Calculated properties

We ran r²SCAN + spin-orbit coupling on rhombohedral Fe3Co2Rh2 (R-3m) and found that its orbital magnetic moment of rhodium with spins along c is 0.061 μ_B and its Rh orbital moment for magnetization along the a axis is 0.064 μ_B. We ran r²SCAN + spin-orbit coupling on Ni3RhPt3 (R-3) and found that its orbital magnetic moment of nickel with spins along c is 0.031 μ_B, its orbital magnetic moment of rhodium with spins along c is 0.053 μ_B, its orbital magnetic moment of platinum with spins along c is 0.100 μ_B, its Ni orbital moment for magnetization along the a axis is 0.038 μ_B, its Rh orbital moment for magnetization along the a axis is 0.047 μ_B and its Pt orbital moment for magnetization along the a axis is 0.097 μ_B.